First-principles data

Calculations on Zr diffusion by exchange with a vacancy in hexagonal Pd2Si [#189] (on Pd's site, paired with a vacancy of Pd) with PBEsol on r2SCAN geometries (remark: not checked against measurements; the whole cell distorts, so it may depend on the cell's size) yield a solute-vacancy binding energy (positive if they attract) of 0.14 eV.
With PBEsol on r2SCAN geometries, we obtain for Hf migration by the vacancy mechanism in TaB2 [P6/mmm] (on Ta's site, paired with a vacancy of Ta) (remark: not checked against measurements) a solute-vacancy binding energy (positive if they attract) of 0.00 eV.
With RPBE on r2SCAN geometries, we obtain for Cd diffusion by exchange with a vacancy in cubic RuAl [#221] (on Ru's site, paired with a vacancy of Ru) (remark: not checked against measurements) a solute-vacancy binding energy (positive if they attract) of 0.23 eV.
Calculations on Cr diffusion by exchange with a vacancy in tetragonal Ru2Al3 [#139] (on Ru's site, paired with a vacancy of Ru) with r2SCAN (remark: not checked against measurements) yield a solute-vacancy binding energy (positive if they attract) of 0.03 eV.